First-principles data

Compound  Symmetry  System  Functional  Remark  Result
Fe₃O₅  Amm2  shear strain of +3% between the [010] and [100] directions  DFT-PBE  doubtful  electronic DOS in a window of about ±0.4 eV centered on the Fermi energy 0.727 states/eV per atom
ordered W₀.₃₇₅Mo₀.₆₂₅N  Pm  -  DFT (LDA)  -  electronic DOS in a window of about ±0.4 eV centered on the Fermi energy 0.367 states/eV per atom
spinel FeCr2S4  Fd-3m  at 10 GPa  DFT-PBE  doubtful: the average over energy may be far from the value at the Fermi level itself, and can even change the other way  electronic DOS in a window of about ±0.4 eV centered on the Fermi energy 0.501 states/eV per atom; spin polarization near the Fermi level 75.77 %
Nb₄Hf₄CN₇  Amm2  5 GPa  DFT-PBEsol  doubtful  electronic DOS in a window of about ±0.4 eV centered on the Fermi energy 0.373 states/eV per atom
WReS4  P21/m  -  DFT-r2SCAN  -  electronic DOS in a window of about ±0.4 eV centered on the Fermi energy 0.293 states/eV per atom
TiPt4Te6Se4  P3m1  +2.4% biaxial strain in the (0001) plane  SCAN  doubtful  electronic DOS in a window of about ±0.4 eV centered on the Fermi energy 0.333 states/eV per atom
In₄SbAlN₆  P3m1  -  DFT (LDA)  -  electronic DOS in a window of about ±0.4 eV centered on the Fermi energy 0.165 states/eV per atom
YFe₂  P6₃/mmc  NSP calculation  DFT-r2SCAN  -  electronic DOS in a window of about ±0.4 eV centered on the Fermi energy 1.582 states/eV per atom; total energy with respect to the ferromagnetically initialised solution 705.5 meV per Fe atom
AuCu₇In₄  P-3m1  -  AM05  -  electronic DOS in a window of about ±0.4 eV centered on the Fermi energy 0.225 states/eV per atom
WSi₂C₃  P3m1  -  RPBE  doubtful: the average over energy may be far from the value at the Fermi level itself, and can even change the other way  electronic DOS in a window of about ±0.4 eV centered on the Fermi energy 0.300 states/eV per atom
Ti₃NbCo₈  P-4m2  -2% [110] uniaxial strain  DFT-PBE  -  electronic DOS in a window of about ±0.4 eV centered on the Fermi energy 1.403 states/eV per atom
FeZnAsCl  Cm  -1.2% biaxial strain in the (001) plane  DFT (LDA)  doubtful  electronic DOS in a window of about ±0.4 eV centered on the Fermi energy 0.938 states/eV per atom
La₅Sb₃  P6₃/mcm  -  DFT (LDA)  doubtful  electronic DOS in a window of about ±0.4 eV centered on the Fermi energy 0.976 states/eV per atom
WNb₂SnS₈  C2/m  -  TPSS  -  electronic DOS in a window of about ±0.4 eV centered on the Fermi energy 0.384 states/eV per atom
TiW₂MoS₈  P3m1  ε = +3% along [11-20], all other strain components zero  revTPSS  doubtful  electronic DOS in a window of about ±0.4 eV centered on the Fermi energy 0.134 states/eV per atom
CaSnZnO3  P4mm  -  LDA+U  -  electronic DOS in a window of about ±0.4 eV centered on the Fermi energy 0.050 states/eV per atom